DFT results

Formula  Functional  Remark  Bond dissociation energy at 0 K [eV]
ReO<sub>3</sub>Br → ReO<sub>2</sub>Br + O (gas phase)  r2SCAN-D4//ωB97X-D3(BJ)  not checked against measurements  6.42